| formula | system | theory | remark | Em(F_W–V_W) along [-111] [eV] | Em(F_W–V_W) along [1-12] [eV] |
|---|---|---|---|---|---|
| F diffusion along the coincidence interface of W(110) with N-terminated TiN(111) | 14:13 coincidence cell, rotation angle 0.8°, TiN strained by 0.8% and -2.2% | GGA-PBEsol | the same calculation in r2SCAN missed its lab check; an idealized interface | 2.58 | 2.58 |